First-principles data

LaNi2O4 (space group No. 15), Y replacing La (Y_La), on 1 of 4 sublattice sites / r²SCAN / total spin magnetic moment of the cell: 4 μB / largest local magnetic moment (spin contribution): 0.521 μB
LaAl3O6 (space group No. 15), Hf replacing La (Hf_La), on 1 of 4 sublattice sites / MVS / total spin magnetic moment of the cell: 0.997 μB / largest local magnetic moment (spin contribution): 0.665 μB
SrAl2Te4 (space group No. 66), Sb replacing Te (Sb_Te) (site 2 of 2), on 1 of 24 sublattice sites / HSE06+SOC (remark: doubtful: the moment doesn't fit the electron count, so bands are partly filled on this k-mesh) / total spin magnetic moment of the cell: 0.872 μB / largest local magnetic moment (spin contribution): 0.414 μB / magnitude of the largest atomic orbital magnetic moment: 0.015 μB
cubic perovskite BaMoO3 (space group No. 221), Ce replacing Ba (Ce_Ba), 25% Ce doping / rMS-RPBEl (remark: doubtful) / total spin magnetic moment of the cell: 0.134 μB
InGa2B2As5 (space group No. 8), neutral As vacancy defect (Vac_As) (site 1 of 5), simulation box of 30 atoms / r²SCAN / total spin magnetic moment of the cell: 1 μB
Sc2MnTiO6 (space group No. 146), Ag replacing Mn (Ag_Mn), on 1 of 4 sublattice sites / r²SCAN / total spin magnetic moment of the cell: 14 μB / largest local magnetic moment (spin contribution): 3.984 μB
Rb2ThSnS4 (space group No. 10), Sr replacing Rb (Sr_Rb) (site 2 of 2), on 1 of 8 sublattice sites / r²SCAN (remark: doubtful) / total spin magnetic moment of the cell: 0.333 μB / largest local magnetic moment (spin contribution): 0.045 μB
Cd4Zn4SSe7 (space group No. 156), neutral Cd vacancy defect (Vac_Cd) (site 4 of 4), simulation box of 48 atoms / PBEsol (remark: doubtful) / total spin magnetic moment of the cell: 0.216 μB / largest local magnetic moment (spin contribution): 0.037 μB
Sc2Bi3SbTe9 (space group No. 1), neutral Bi vacancy defect (Vac_Bi) (site 3 of 3), simulation box of 30 atoms / LDA (remark: doubtful: the moment doesn't fit the electron count, so bands are partly filled on this k-mesh) / total spin magnetic moment of the cell: 0.649 μB / largest local magnetic moment (spin contribution): 0.184 μB
Ta2O5 (space group No. 59), Zr replacing Ta (Zr_Ta), 25% Zr doping / LDA (remark: doubtful) / total spin magnetic moment of the cell: 0.308 μB / largest local magnetic moment (spin contribution): 0.139 μB
O1-NiO2 (space group P-3m1), Zn substituting for Ni, 5.56% Zn / LDA / total spin magnetic moment of the cell: 2 μB / largest local magnetic moment (spin contribution): 0.243 μB
K2YSbTe4 (space group P2/m), neutral Y vacancy, 32-atom cell / BLYP (remark: doubtful: the moment doesn't fit the electron count, so bands are partly filled on this k-mesh) / total spin magnetic moment of the cell: 2.042 μB / largest local magnetic moment (spin contribution): 0.200 μB
RuRhNi2Al4 (space group No. 123), Co replacing Ru (Co_Ru), on 1 of 4 sublattice sites / optB86b-vdW (remark: doubtful) / total spin magnetic moment of the cell: 1.076 μB
chalcopyrite AgInSe2 (space group I-42d), Re substituting for Ag, 1 in 10 / HSE06 (remark: doubtful: the k-mesh, or the interpolation on it, may be too coarse) / total spin magnetic moment of the cell: 0.000 μB / largest local magnetic moment (spin contribution): 0.000 μB
zinc-blende MgSe (space group No. 216), Ti replacing Mg (Ti_Mg), on 1 of 27 sublattice sites / PBEsol / total spin magnetic moment of the cell: 1.935 μB / largest local magnetic moment (spin contribution): 1.436 μB
Mg2GeO4 (space group Fd-3m), Cd substituting for Ge, 1 in 8 / PBEsol / total spin magnetic moment of the cell: 2 μB / largest local magnetic moment (spin contribution): 0.278 μB